Computed values

1. Ag2Cu2Cl5 in P21/m: r²SCAN+U+rVV10 average Ag Bader charge 0.63 e, average Cu Bader charge 0.78 e, average Cl Bader charge -0.56 e
2. Sr2Au3SnGe4 in P-4m2: r²SCAN crystallographic density D_x 8.68 g/cc
3. Ta5Fe4Ru in P4/mmm: r²SCAN total magnetic moment per atom 0.46 Bohr magnetons per atom
4. Sr2NiGa7 in P-4m2: r²SCAN crystallographic density D_x 6.02 g/cc
5. Ti2PTe in R3m: r²SCAN orbital-resolved DOS at E_F for Ti 3d (eV⁻¹ per Ti atom) 1.15, orbital-resolved DOS at E_F for P 3p (eV⁻¹ per P atom) 0.056, orbital-resolved DOS at E_F for Te 5s (eV⁻¹ per Te atom) 0.017, orbital-resolved DOS at E_F for Te 5p (eV⁻¹ per Te atom) 0.11
6. TlScGa2Br6 in R3: r²SCAN+rVV10 ab-plane effective electron mass 4.5 m₀, m_e* along c 1.6 m₀
7. Ba2GaAl4Ge3 in P-4m2: r²SCAN imaginary dielectric function ε_2 (interband only) at 3 eV 19, imaginary dielectric function ε_2 (interband only) at 5 eV 6.2
8. Ni2Cu3Zn2 in P-1: r²SCAN closest Cu–Zn contact distance 2.49 Å, closest Ni–Cu contact distance 2.50 Å
9. BeSiAsP in I212121: r²SCAN m_e* along c 0.23 m₀, electron effective mass along the a axis 0.50 m₀, electron effective mass along the b axis 0.60 m₀
10. C8H9NO2S in P-1: r²SCAN+rVV10 closest H–N contact distance 1.04 Å, closest C–H contact distance 1.08 Å, closest C–O contact distance 1.25 Å, shortest C–C bond length 1.38 Å, closest C–S contact distance 1.76 Å
11. Bi4V2O11 in Cm: r²SCAN C46 -10.0 GPa
12. Mg5Hg3 in P63/mcm: r²SCAN free-carrier plasma frequency 5.34 eV, Fermi velocity v_F (rms) 9.34 ×10⁵ m/s, ρλ 17.2 ×10⁻¹⁶ Ω m², lowest plasma frequency ω_p 5.15 eV, maximum plasma energy ħω_p 5.69 eV, ρλ product along the best axis 15.0 ×10⁻¹⁶ Ω m²
13. V4GeC2S in P-6m2: r²SCAN position of the reflectivity dip 410 nm, R at the reflectance dip 39 %
14. Rb3NpO4(OH)2·3H2O in C2/c: r²SCAN hole effective mass at 23° from the normal to the ab plane 11 m₀, b-axis hole mass m_h,b 25 m₀, effective mass of holes at an angle of 9° to [10−1] 29 m₀
15. Ru4AgGa5 in P4/mmm: r²SCAN per-atom electron population of the occupied Ru(4d) states 7.5, occupied Ru 4d band center relative to the Fermi level -2.13 eV, per-atom electron population of the occupied Ag(4d) states 9.7, occupied Ag 4d band center relative to the Fermi level -5.80 eV, per-atom electron population of the occupied Ga(4s) states 1.0, occupied Ga 4s band center relative to the Fermi level -7.53 eV
16. Li3Y2BiSe6 in C2/m: r²SCAN shifted to the HSE06 gap + spin-orbit coupling refractive index n (λ → ∞) 2.75, electronic part of the relative permittivity (ε_el) 7.56, n(589 nm) 3.11, optical birefringence (λ → ∞) 0.118, optical birefringence at 589 nm 0.177, direct-transition absorption onset at α = 1 × 10⁴ cm⁻¹ 2.60 eV
17. Pr3Si2S8Br in C2/c: r²SCAN (remark: 4f levels left out) computed band gap E_g 3.11 eV
18. Lu2Cu2In in P4/mbm: r²SCAN shortest Cu–Cu bond length 2.53 Å, closest Lu–Cu contact distance 2.83 Å, closest Cu–In contact distance 2.92 Å
19. Sc2MnRu5Si2 in P4/mbm: r²SCAN per-atom electron population of the occupied Sc(3d) states 1.7, occupied Sc 3d band center relative to the Fermi level -2.10 eV, per-atom electron population of the occupied Mn(3d) states 5.5, occupied Mn 3d band center relative to the Fermi level -2.61 eV, per-atom electron population of the occupied Ru(4d) states 7.5, occupied Ru 4d band center relative to the Fermi level -2.39 eV
20. Zr4O in R-3: r²SCAN cell volume per atom 19.1 Å³/atom
21. HgInVI6 in P312: HSE06 magnitude of the largest V magnetic moment within atomic spheres 2.66 Bohr magnetons, magnitude of the largest Hg magnetic moment within atomic spheres 0.33 Bohr magnetons
22. Ni3PdZn4 in R-3m: r²SCAN average Ni Bader charge -0.20 e, average Pd Bader charge -0.59 e, average Zn Bader charge 0.30 e
23. SrIn3 in P63/mmc: r²SCAN orbital-resolved DOS at E_F for Sr 4d (eV⁻¹ per Sr atom) 0.58, orbital-resolved DOS at E_F for In 5s (eV⁻¹ per In atom) 0.064, orbital-resolved DOS at E_F for In 5p (eV⁻¹ per In atom) 0.49
24. Sc2ZrRh3Si3 in Amm2: r²SCAN free-carrier plasma frequency 3.83 eV, Fermi velocity v_F (rms) 4.23 ×10⁵ m/s, ρλ 15.8 ×10⁻¹⁶ Ω m², lowest plasma frequency ω_p 1.75 eV, maximum plasma energy ħω_p 6.07 eV, ρλ product along the best axis 6.83 ×10⁻¹⁶ Ω m²
25. IrIn2Ga in I41/amd, Mössbauer hyperfine parameters of 193Ir: r²SCAN chemical isomer shift of Ir relative to iridium metal 0.21 mm/s
26. La3NTe3 in C2/m: HSE06 computed direct gap E_g^dir 2.02 eV, computed energy gap including spin-orbit interaction 1.70 eV, computed E_g^dir (with SOC) 1.95 eV
27. Sr8Ru3N8 in C2/m: r²SCAN orbital-resolved DOS at E_F for Sr 4d (eV⁻¹ per Sr atom) 0.39, orbital-resolved DOS at E_F for Ru 4d (eV⁻¹ per Ru atom) 1.06, orbital-resolved DOS at E_F for N 2p (eV⁻¹ per N atom) 0.33
28. In3SbSe6 in P21/m: r²SCAN+rVV10 hole DOS effective mass 2.2 m₀, effective density of states in the valence band at 300 K 8.4e+19 cm^-3, energy spacing of the two uppermost valence bands 0.08 eV
29. hexagonal Y2Fe17 in P63/mmc: r²SCAN orbital-resolved DOS at E_F for Y 4d (eV⁻¹ per Y atom) 0.47, orbital-resolved DOS at E_F for Fe 3d (eV⁻¹ per Fe atom) 0.43
30. Rb2Pa2O5F2 in I4/mmm: r²SCAN n-type DOS effective mass 10 m₀, effective density of states at the conduction band edge at 300 K 8.3e+20 cm^-3, energy separation between the two lowest conduction bands 0.04 eV, m_h* 0.96 m₀, hole DOS effective mass 3.3 m₀, effective density of states in the valence band at 300 K 1.5e+20 cm^-3
31. SnP2N4 in Cmm2: r²SCAN K/μ 1.13, longitudinal sound velocity 6.50 km s⁻¹, shear wave velocity 4.14 km s⁻¹, average speed of sound 4.55 km s⁻¹, θ_D 567 K, minimum lattice thermal conductivity 1.4 W m-1 K-1
32. BaPdAgSn2 in I-4m2: r²SCAN imaginary dielectric function ε_2 (interband only) at 3 eV 8.5, imaginary dielectric function ε_2 (interband only) at 5 eV 7.0